| compound | system | functional | remark | ¹⁷O quadrupolar coupling constant C_Q [MHz] |
|---|---|---|---|---|
| amorphous InGaZnO4 generated with a cooling rate of 270 K/ps | O atom (bonded to 2 In and 2 Zn at 1.93 to 2.22 Å), quenched sample no. 4, free of defects | LAK on r2SCAN geometries | such values missed their lab check; a learned potential made the glass | 1.74 |